Calculated properties

[DFT-r2SCAN] cubic GaP (F-43m), Si substituting for Ga at the Ga core of a 30° Shockley partial, Burgers vector 1/6⟨112⟩, line along ⟨110⟩, glide plane (111), core structure: glide set, with its core atoms paired along the line, one defect per 15.4 Å of line: shortest interatomic distance from Si in the bulk crystal (charge state +1) = 2.29 Å, Löwdin atomic charge on Si in the bulk (q = +1) = 0.47 e